DFT results

TeSe2 (space group P1) | PW91 (remark: doubtful: it includes the strain energy of another functional's geometry) | energy of mixing from Te and Se in the P3121 structure -11.75 meV/atom